r2SCAN gives a Zn atom (bonded to 4 O; 3.93 Å from the defect) at an O vacancy (charge 0; the missing O was bonded to 1 In and 3 Zn; nearest metals Zn at 1.8 Å, Zn at 1.8 Å, Zn at 1.8 Å, In at 2.2 Å and Zn at 3.1 Å) in amorphous indium-zinc oxide (1:3 In:Zn) (remark: not checked against measurements; a learned potential made the glass; includes a lasting rearrangement of the glass; with the core hole its sign may differ) a Zn 1s binding energy shift in the initial-state approximation, relative to the Zn mean in the pristine film of -0.13 eV and a Zn 1s binding energy shift in the initial-state approximation, relative to the same atom without the defect of -0.02 eV.
r2SCAN gives a Zn atom (bonded to 4 O; to 5 O without the defect; 3.09 Å from the defect) at an O vacancy (charge +2; the missing O was bonded to 1 In, 2 Ga and 1 Zn; nearest metals Ga at 2.1 Å, Ga at 2.2 Å, In at 2.7 Å, Ga at 3.0 Å and Zn at 3.1 Å) in In-Ga-Zn oxide (amorphous, 2:1:1 metal atomic ratio) (remark: not checked against measurements; a learned potential made the glass; includes a lasting rearrangement of the glass; without the cell's charged background, about 0.2 eV higher per unit of positive charge; with the core hole its sign may differ) a Zn 1s binding energy shift in the initial-state approximation, relative to the Zn mean in the pristine film of -0.17 eV and a Zn 1s binding energy shift in the initial-state approximation, relative to the same atom without the defect of -0.19 eV.
r2SCAN gives a Zn atom (bonded to 5 O; 2.50 Å from the defect) at interstitial H (charge -1; as H on metal; nearest metals In at 1.8 Å, Zn at 2.0 Å, Zn at 2.5 Å, Ga at 3.2 Å and Zn at 3.2 Å) in InGaZnO₄ quenched into the amorphous state at 270 K ps⁻¹ (remark: not checked against measurements; a learned potential made the glass; usually not the lowest form at this charge; includes a lasting rearrangement of the glass; without the cell's charged background, about 0.2 eV higher per unit of positive charge; with the core hole its sign may differ) a Zn 1s binding energy shift in the initial-state approximation, relative to the Zn mean in the pristine film of -0.65 eV and a Zn 1s binding energy shift in the initial-state approximation, relative to the same atom without the defect of -0.56 eV.
r2SCAN predicts that a Zn atom (bonded to 4 O; 2.95 Å from the defect) at an O vacancy (charge 0; the missing O was bonded to 4 Zn; nearest metals Zn at 1.7 Å, Zn at 1.9 Å, Zn at 2.1 Å, Zn at 2.8 Å and Zn at 2.9 Å) in amorphous indium-zinc oxide (1:5 In:Zn) (remark: not checked against measurements; a learned potential made the glass; it may ionize in a larger cell; with the core hole its sign may differ) has a Zn 1s binding energy shift in the initial-state approximation, relative to the Zn mean in the pristine film of -0.38 eV and a Zn 1s binding energy shift in the initial-state approximation, relative to the same atom without the defect of -0.04 eV.
r2SCAN gives a Zn atom (bonded to 4 O; 3.46 Å from the defect) at an O vacancy holding two H (charge 0; as two H on metals; the missing O was bonded to 2 In and 2 Zn; nearest metals In at 2.1 Å, Zn at 2.2 Å, Zn at 2.3 Å, In at 2.3 Å and Zn at 3.3 Å) in amorphous indium-zinc oxide (2:1 In:Zn) (remark: not checked against measurements; a learned potential made the glass; with the core hole its sign may differ) a Zn 1s binding energy shift in the initial-state approximation, relative to the Zn mean in the pristine film of 0.01 eV and a Zn 1s binding energy shift in the initial-state approximation, relative to the same atom without the defect of 0.09 eV.
r2SCAN predicts that a Zn atom (bonded to 4 O; to 5 O without the defect; 2.25 Å from the defect) at an O vacancy (charge +2; the missing O was bonded to 2 In and 2 Zn; nearest metals In at 2.2 Å, Zn at 2.3 Å, Zn at 2.4 Å, In at 2.6 Å and Zn at 3.4 Å) in amorphous indium-zinc oxide (1:2 In:Zn) (remark: not checked against measurements; a learned potential made the glass; includes a lasting rearrangement of the glass; without the cell's charged background, about 0.2 eV higher per unit of positive charge; with the core hole its sign may differ) has a Zn 1s binding energy shift in the initial-state approximation, relative to the Zn mean in the pristine film of 0.13 eV and a Zn 1s binding energy shift in the initial-state approximation, relative to the same atom without the defect of 0.83 eV.
r2SCAN predicts that a Zn atom (bonded to 4 O; to 5 O without the defect; 1.90 Å from the defect) at an O vacancy (charge 0; the missing O was bonded to 3 In and 1 Zn; nearest metals Zn at 1.9 Å, In at 2.0 Å, In at 2.1 Å, In at 2.3 Å and In at 3.7 Å) in In-Ga-Zn oxide (amorphous, 4:1:1 metal atomic ratio) (remark: not checked against measurements; a learned potential made the glass; it may ionize in a larger cell; with the core hole its sign may differ) has a Zn 1s binding energy shift in the initial-state approximation, relative to the Zn mean in the pristine film of 0.84 eV and a Zn 1s binding energy shift in the initial-state approximation, relative to the same atom without the defect of 0.33 eV.
r2SCAN gives a Zn atom (with a share of the trapped electrons; neighbours O at 2.01, 2.02 and 2.04 Å; nearest metal Zn at 2.55 Å; 1.87 Å from the defect) at an O vacancy (charge 0; the missing O was bonded to 4 Zn; nearest metals Zn at 1.7 Å, Zn at 1.9 Å, Zn at 1.9 Å, Zn at 3.0 Å and In at 3.4 Å) in In-Ga-Zn oxide (amorphous, 1:1:4 metal atomic ratio) (remark: not checked against measurements; a learned potential made the glass; with the core hole its sign may differ) a Zn 1s binding energy shift in the initial-state approximation, relative to the Zn mean in the pristine film of 0.60 eV and a Zn 1s binding energy shift in the initial-state approximation, relative to the same atom without the defect of 0.51 eV.
r2SCAN predicts that a Zn atom (bonded to 4 O; to 5 O without the defect; 2.74 Å from the defect) at an O vacancy holding one H (charge -1; as H on metal; the missing O was bonded to 2 In, 1 Ga and 1 Zn; nearest metals In at 1.8 Å, In at 1.9 Å, In at 2.7 Å, In at 3.3 Å and Ga at 3.6 Å) in amorphous In-Ga-Zn oxide (In:Ga:Zn = 5:1:3) (remark: not checked against measurements; a learned potential made the glass; it may ionize in a larger cell; metals trap two of the electrons, and in HSE06 such forms are almost never as stable as charge +1; without the cell's charged background, about 0.2 eV higher per unit of positive charge; with the core hole its sign may differ) has a Zn 1s binding energy shift in the initial-state approximation, relative to the Zn mean in the pristine film of -0.01 eV and a Zn 1s binding energy shift in the initial-state approximation, relative to the same atom without the defect of 0.26 eV.
r2SCAN predicts that a Zn atom (bonded to 5 O; 3.73 Å from the defect) at interstitial H (charge +1; as a hydroxyl; nearest metals Zn at 2.3 Å, In at 2.6 Å, In at 2.6 Å, Zn at 2.6 Å and In at 3.0 Å) in In-Ga-Zn oxide (amorphous, 4:2:3 metal atomic ratio) (remark: not checked against measurements; a learned potential made the glass; the structure isn't a minimum in HSE06; includes a lasting rearrangement of the glass; without the cell's charged background, about 0.2 eV higher per unit of positive charge; with the core hole its sign may differ) has a Zn 1s binding energy shift in the initial-state approximation, relative to the Zn mean in the pristine film of -0.02 eV and a Zn 1s binding energy shift in the initial-state approximation, relative to the same atom without the defect of -0.10 eV.
r2SCAN predicts that a Zn atom (bonded to 4 O; 3.15 Å from the defect) at an O vacancy (charge +2; the missing O was bonded to 1 In and 2 Zn; nearest metals In at 2.3 Å, Zn at 2.6 Å, Zn at 2.9 Å, Zn at 2.9 Å and Zn at 3.1 Å) in In-Ga-Zn oxide (amorphous, 1:3:6 metal atomic ratio) (remark: not checked against measurements; a learned potential made the glass; without the cell's charged background, about 0.2 eV higher per unit of positive charge; with the core hole its sign may differ) has a Zn 1s binding energy shift in the initial-state approximation, relative to the Zn mean in the pristine film of 0.28 eV and a Zn 1s binding energy shift in the initial-state approximation, relative to the same atom without the defect of 0.10 eV.
r2SCAN predicts that a Zn atom (bonded to 4 O; 2.98 Å from the defect) at interstitial H (charge -1; as H on metal; nearest metals Ga at 1.7 Å, Ga at 1.8 Å, In at 2.7 Å, Zn at 3.0 Å and Ga at 3.3 Å) in amorphous In-Ga-Zn oxide (In:Ga:Zn = 2:1:2) (remark: not checked against measurements; a learned potential made the glass; usually not the lowest form at this charge; without the cell's charged background, about 0.2 eV higher per unit of positive charge; with the core hole its sign may differ) has a Zn 1s binding energy shift in the initial-state approximation, relative to the Zn mean in the pristine film of 0.00 eV and a Zn 1s binding energy shift in the initial-state approximation, relative to the same atom without the defect of -0.22 eV.
r2SCAN predicts that a Zn atom (bonded to 4 O; 3.50 Å from the defect) at an O vacancy holding one H (charge +1; as H on metal; the missing O was bonded to 1 In, 1 Ga and 2 Zn; nearest metals Zn at 1.9 Å, In at 2.0 Å, Ga at 2.9 Å, Zn at 3.5 Å and Zn at 3.6 Å) in In-Ga-Zn oxide (amorphous, 5:1:6 metal atomic ratio) (remark: not checked against measurements; a learned potential made the glass; includes a lasting rearrangement of the glass; without the cell's charged background, about 0.2 eV higher per unit of positive charge; with the core hole its sign may differ) has a Zn 1s binding energy shift in the initial-state approximation, relative to the Zn mean in the pristine film of -0.36 eV and a Zn 1s binding energy shift in the initial-state approximation, relative to the same atom without the defect of -0.35 eV.
r2SCAN predicts that a Zn atom (neighbours O at 1.91, 1.92, 1.98 and 2.31 Å; nearest metal Ga at 2.78 Å; 2.52 Å from the defect) at an O vacancy (charge +2; the missing O was bonded to 1 Ga and 2 Zn; nearest metals Zn at 2.5 Å, Zn at 2.5 Å, Ga at 2.9 Å, Ga at 3.1 Å and Ga at 3.4 Å) in amorphous gallium-zinc oxide (1:2 Ga:Zn) (remark: not checked against measurements; a learned potential made the glass; includes a lasting rearrangement of the glass; without the cell's charged background, about 0.2 eV higher per unit of positive charge; with the core hole its sign may differ) has a Zn 1s binding energy shift in the initial-state approximation, relative to the Zn mean in the pristine film of 0.66 eV and a Zn 1s binding energy shift in the initial-state approximation, relative to the same atom without the defect of 0.86 eV.
r2SCAN gives a Zn atom (bonded to 4 O; 3.06 Å from the defect) (the higher in shift of 2 such) at an O vacancy holding one H (charge -1; as H on metal; the missing O was bonded to 2 Ga and 1 Zn; nearest metals Ga at 1.4 Å, Zn at 1.5 Å, Ga at 2.1 Å, Zn at 3.1 Å and Ga at 3.3 Å) in amorphous gallium-zinc oxide (2:1 Ga:Zn) (remark: not checked against measurements; a learned potential made the glass; metals trap two of the electrons, and in HSE06 such forms are almost never as stable as charge +1; without the cell's charged background, about 0.2 eV higher per unit of positive charge; with the core hole its sign may differ) a Zn 1s binding energy shift in the initial-state approximation, relative to the Zn mean in the pristine film of 0.11 eV and a Zn 1s binding energy shift in the initial-state approximation, relative to the same atom without the defect of -0.12 eV.
r2SCAN gives a Zn atom (bonded to 4 O; 2.90 Å from the defect) at an O vacancy holding one H (charge +1; as H on metal; the missing O was bonded to 1 In and 2 Zn; nearest metals Zn at 1.8 Å, In at 2.0 Å, Zn at 2.8 Å, Zn at 2.9 Å and Zn at 3.0 Å) in In-Ga-Zn oxide (amorphous, 1:1:2 metal atomic ratio) (remark: not checked against measurements; a learned potential made the glass; without the cell's charged background, about 0.2 eV higher per unit of positive charge; with the core hole its sign may differ) a Zn 1s binding energy shift in the initial-state approximation, relative to the Zn mean in the pristine film of 0.39 eV and a Zn 1s binding energy shift in the initial-state approximation, relative to the same atom without the defect of 0.30 eV.
r2SCAN gives a Zn atom (bonded to 3 O; to 4 O without the defect; 2.64 Å from the defect) at an O vacancy (charge 0; the missing O was bonded to 2 Ga and 2 Zn; nearest metals Zn at 1.7 Å, Ga at 1.8 Å, Ga at 1.8 Å, Zn at 2.6 Å and Zn at 3.1 Å) in amorphous gallium-zinc oxide (1:1 Ga:Zn) (remark: not checked against measurements; a learned potential made the glass; with the core hole its sign may differ) a Zn 1s binding energy shift in the initial-state approximation, relative to the Zn mean in the pristine film of 0.99 eV and a Zn 1s binding energy shift in the initial-state approximation, relative to the same atom without the defect of 0.60 eV.
r2SCAN gives a Zn atom (bonded to 4 O; 2.81 Å from the defect) at an O vacancy holding one H (charge +1; as H on metal; the missing O was bonded to 1 Ga and 2 Zn; nearest metals Ga at 1.9 Å, Zn at 2.0 Å, Zn at 2.6 Å, Zn at 2.8 Å and Zn at 2.9 Å) in amorphous gallium-zinc oxide (1:5 Ga:Zn) (remark: not checked against measurements; a learned potential made the glass; includes a lasting rearrangement of the glass; without the cell's charged background, about 0.2 eV higher per unit of positive charge; with the core hole its sign may differ) a Zn 1s binding energy shift in the initial-state approximation, relative to the Zn mean in the pristine film of -0.41 eV and a Zn 1s binding energy shift in the initial-state approximation, relative to the same atom without the defect of 0.25 eV.
r2SCAN gives a Zn atom (bonded to 4 O; 2.91 Å from the defect) at interstitial H (charge +1; as a hydroxyl; nearest metals Zn at 2.4 Å, In at 2.5 Å, In at 2.8 Å, Ga at 2.9 Å and Zn at 2.9 Å) in In-Ga-Zn oxide (amorphous, 1:3:2 metal atomic ratio) (remark: not checked against measurements; a learned potential made the glass; without the cell's charged background, about 0.2 eV higher per unit of positive charge; with the core hole its sign may differ) a Zn 1s binding energy shift in the initial-state approximation, relative to the Zn mean in the pristine film of 0.04 eV and a Zn 1s binding energy shift in the initial-state approximation, relative to the same atom without the defect of 0.04 eV.
r2SCAN predicts that a Zn atom (bonded to 4 O; 2.46 Å from the defect) at interstitial H (charge +1; as a hydroxyl; nearest metals Zn at 2.5 Å, Zn at 2.5 Å, In at 2.7 Å, Zn at 2.7 Å and In at 3.0 Å) in In-Ga-Zn oxide (amorphous, 2:1:3 metal atomic ratio) (remark: not checked against measurements; a learned potential made the glass; without the cell's charged background, about 0.2 eV higher per unit of positive charge; with the core hole its sign may differ) has a Zn 1s binding energy shift in the initial-state approximation, relative to the Zn mean in the pristine film of 0.75 eV and a Zn 1s binding energy shift in the initial-state approximation, relative to the same atom without the defect of 0.22 eV.
r2SCAN gives a Zn atom (neighbours O at 1.94, 2.03 and 2.03 Å; H at 1.65 Å; nearest metal In at 3.06 Å; 1.65 Å from the defect) at interstitial H (charge -1; as H on metal; nearest metals Zn at 1.7 Å, Zn at 1.7 Å, In at 3.0 Å, In at 3.2 Å and Ga at 3.3 Å) in amorphous In-Ga-Zn oxide (In:Ga:Zn = 3:1:2) (remark: not checked against measurements; a learned potential made the glass; the structure isn't a minimum in HSE06; usually not the lowest form at this charge; includes a lasting rearrangement of the glass; without the cell's charged background, about 0.2 eV higher per unit of positive charge; with the core hole its sign may differ) a Zn 1s binding energy shift in the initial-state approximation, relative to the Zn mean in the pristine film of 0.21 eV and a Zn 1s binding energy shift in the initial-state approximation, relative to the same atom without the defect of -0.10 eV.
r2SCAN predicts that a Zn atom (bonded to 4 O; 3.43 Å from the defect) at an O vacancy (charge 0; the missing O was bonded to 3 In and 1 Zn; nearest metals Zn at 1.8 Å, In at 2.0 Å, In at 2.5 Å, In at 2.7 Å and Zn at 2.8 Å) in amorphous In-Zn oxide (In:Zn = 1:1) (remark: not checked against measurements; a learned potential made the glass; with the core hole its sign may differ) has a Zn 1s binding energy shift in the initial-state approximation, relative to the Zn mean in the pristine film of 0.30 eV and a Zn 1s binding energy shift in the initial-state approximation, relative to the same atom without the defect of -0.04 eV.